First-principles data

| Compound | Symmetry | Theory | avg. Bader vol. (Ca) [Å^3] | avg. Bader vol. (Rh) [Å^3] | avg. Bader vol. (Pd) [Å^3] |
|---|---|---|---|---|---|
| Ca3RhPd2 | Cmmm | r2SCAN | 13.1 | 28.6 | 28.3 |